Simulation summary

HSE06 predicts that a nearest-neighbor C<sub>O</sub>–F<sub>O</sub> pair in corundum (Al<sub>2</sub>O<sub>3</sub>) (global-minimum configuration found for each charge state) (remark: the pair may not be bound; the supercell may bias an open shell's anisotropy; not checked against measurements) has a dE_f/dε_∥ ((001) biaxial strain, tension positive, charge state +2, E<sub>F</sub> = E<sub>VBM</sub>) of -77 meV/%, a dE_f/dε for uniaxial stress ∥ [100] (ε > 0 in tension, q = +2, E<sub>F</sub> = E<sub>VBM</sub>, min. over orientations) of -39 meV/% and an upper limit over orientations of the formation energy vs. tensile strain slope, uniaxial stress along [100], charge +2, Fermi energy at the valence band edge of -4 meV/%. HSE06 gives a nearest-neighbor Si<sub>Hf</sub>–Ti<sub>Hf</sub> pair in HfSiO<sub>4</sub> (#141) (global-minimum configuration found for each charge state) (remark: the supercell may bias an open shell's anisotropy; not checked against measurements) a dE_f/dε_∥ ((001) biaxial strain, tension positive, charge state +1, E<sub>F</sub> = E<sub>VBM</sub>) of 461 meV/%, a dE_f/dε for uniaxial stress ∥ [100] (ε > 0 in tension, q = +1, E<sub>F</sub> = E<sub>VBM</sub>, min. over orientations) of 204 meV/% and an upper limit over orientations of the formation energy vs. tensile strain slope, uniaxial stress along [100], charge +1, Fermi energy at the valence band edge of 235 meV/%.